Calculated properties

- TlCu3S2 (space group C2/m): PET-MAD-S 1.6 (machine-learned potential) volume per atom 18.0 A^3/atom
- MnFe3Al2B4 (space group Cm): r²SCAN volume per atom 9.0 A^3/atom
- Ni3Al2 (space group Fdd2): MACE-MPA-0 (machine-learned potential) volume per atom 11.8 A^3/atom
- MgZr6Sn (space group P-6m2): PET-OMat-S (machine-learned potential) volume per atom 22.5 A^3/atom